{"compound": "orthorhombic WSnS₃Se (110) surface", "space_group": "Imm2", "system": "thickness t = 15.3 Å", "method": "r2SCAN meta-GGA", "work function [eV]": 5.59}
{"compound": "Y₃PSe₂", "system": "(101̄0) surface slab, approx. thickness: 14 Å, orientation: {211} (parent cubic basis), substitution: In for outermost Y", "method": "GGA-PBEsol", "work function [eV]": 4.18}
{"compound": "tetragonal Zr₅RuFe₄ (110) surface", "space_group": "P4/mmm", "system": "thickness t = 8.9 Å", "method": "HSE06 hybrid DFT", "remark": "doubtful", "work function [eV]": 4.11}
{"compound": "monoclinic Zr₂Ti₃RuN₆ (010) surface", "space_group": "C2/m", "system": "thickness t = 4.6 Å", "method": "r2SCAN+D3(BJ)", "work function [eV]": 3.20}
{"compound": "tetragonal LaNiCuSi₂ (100) surface", "space_group": "I4̄m2", "system": "thickness t = 6.1 Å", "method": "r2SCAN+SOC", "work function [eV]": 3.85}
{"compound": "Ir3Pt", "space_group": "R-3m", "system": "(11-20) surface, 4.1 Å film", "method": "HSE03", "work function [eV]": 4.72}
{"compound": "cubic TiAu₂Al (110) surface", "space_group": "Fm3̄m", "system": "thickness t = 9.0 Å", "method": "GGA-PBEsol", "work function [eV]": 4.67}
{"compound": "Sc4Ir2Rh", "space_group": "R-3m", "system": "(0001) surface, 14.6 Å film", "method": "v2-sregTM", "work function [eV]": 2.93}
{"compound": "WAl", "system": "(001) surface slab, slab thickness of about 11 Å", "method": "DFT-LDA", "work function [eV]": 4.28}
{"compound": "tetragonal Mg₄ZrAg₅ (101) surface", "space_group": "P4/mmm", "system": "thickness t = 12.4 Å", "method": "GGA-PBEsol", "work function [eV]": 3.89}
{"compound": "MnFe3", "space_group": "P4/mmm", "system": "(110) surface, 5.9 Å film", "method": "GGA-PBEsol", "remark": "doubtful: the cells may be in different spin or electronic states, so their differences needn't come from the stated change", "work function [eV]": 4.96}
{"compound": "InTeS", "space_group": "Cmcm", "system": "(001) surface, 14.2 Å film", "method": "DFT-LDA", "work function [eV]": 4.98}
{"compound": "ZrTiMoPd", "space_group": "F-43m", "system": "(110) surface, 6.8 Å film", "method": "HSE06 hybrid DFT", "work function [eV]": 4.36}
{"compound": "Ir3Zn7", "space_group": "C2/m", "system": "(100) surface, 13.3 Å film", "method": "r2SCAN meta-GGA", "work function [eV]": 4.81}
{"compound": "hexagonal Ru₃Ni (112̄0) surface", "space_group": "P6̄m2", "system": "thickness t = 4.0 Å", "method": "optB86b-vdW", "work function [eV]": 4.66}
{"compound": "MnFeSn4", "space_group": "I422", "system": "(100) surface, 6.5 Å film", "method": "DFT-LDA", "work function [eV]": 4.43}
{"compound": "monoclinic GdP₅ (001) surface", "space_group": "P2₁/m", "system": "thickness t = 5.2 Å", "method": "GGA-PBEsol", "remark": "doubtful: the cells may differ in a second way, such as a distortion that only some of them made, so their differences needn't come from the stated change", "work function [eV]": 4.81}
{"compound": "Fe5Co4", "space_group": "I4/mmm", "system": "(110) surface, 11.9 Å film", "method": "r2SCAN meta-GGA", "work function [eV]": 4.93}
{"compound": "SrMg2Sn2", "space_group": "P4/nmm", "system": "(100) surface, 4.7 Å film", "method": "r2SCAN+rVV10", "work function [eV]": 3.40}
{"compound": "cubic BaCaZnIn (110) surface", "space_group": "F4̄3m", "system": "thickness t = 13.9 Å", "method": "r2SCAN meta-GGA", "work function [eV]": 2.86}
{"compound": "tetragonal Ti₂TaSn (110) surface", "space_group": "P4/mmm", "system": "thickness t = 7.2 Å", "method": "WC", "work function [eV]": 4.49}
{"compound": "ScSbSeTe2", "system": "Br substituting for Se in a sheet, 1 in 4", "method": "r2SCAN meta-GGA", "remark": "doubtful", "work function [eV]": 4.11}
{"compound": "orthorhombic Pd₃Sb₂ (010) surface", "space_group": "Ibam", "system": "thickness t = 5.4 Å", "method": "DFT-LDA", "work function [eV]": 4.45}
{"compound": "Sb3Se4", "system": "neutral Sb vacancy (site 1 of 2) in a sheet, 28-atom cell", "method": "HSE06 hybrid DFT", "remark": "doubtful", "work function [eV]": 5.27}
{"compound": "Pt5NiGeSi2", "space_group": "Amm2", "system": "(010) surface, 17.3 Å film", "method": "GGA-PBEsol", "work function [eV]": 5.26}
{"compound": "hexagonal MgPdGa (101̄0) surface", "space_group": "P6̄2m", "system": "thickness t = 14.9 Å", "method": "HSEsol", "work function [eV]": 4.29}
{"compound": "Ru₄Ni₃", "system": "(100) surface slab, approx. thickness: 8 Å, orientation: {221} (parent cubic basis), substitution: Ir for outermost Ru", "method": "HSE06 hybrid DFT", "work function [eV]": 4.84}
{"compound": "tetragonal NbCo₃Al₂ (101) surface", "space_group": "P4/mmm", "system": "thickness t = 10.6 Å", "method": "v2-sregTM", "work function [eV]": 4.18}
{"compound": "tetragonal Ta₃WMo₂ (110) surface", "space_group": "P4/mmm", "system": "thickness t = 6.8 Å", "method": "GGA-PBEsol", "work function [eV]": 4.76}
{"compound": "Ru₂Co₂NiSi₁₀", "system": "(110) surface slab, thickness ≈ 9 Å, indices referred to the ordered cell, Ir substituted for the outermost Co", "method": "vdW-DF", "work function [eV]": 4.76}
{"compound": "ZrPtGa2", "space_group": "Pnma", "system": "(001) surface, 4.9 Å film", "method": "vdW-DF3-opt2", "work function [eV]": 4.62}
{"compound": "tetragonal BaAgGa₃ (100) surface", "space_group": "I4mm", "system": "thickness t = 4.5 Å", "method": "r2SCAN meta-GGA", "work function [eV]": 3.48}